{"compound": "MoZrN2", "space_group": "P-3m1", "method": "DFT-r2SCAN", "remark": "doubtful: it includes the strain energy of another functional's geometry", "E_form [eV atom⁻¹]": -0.98}